Simulation summary

| crystal | space group | theory | mean atomic volume [Å^3/atom] |
|---|---|---|---|
| TiVCl4 | P2/m | r²SCAN+U+rVV10 | 22 |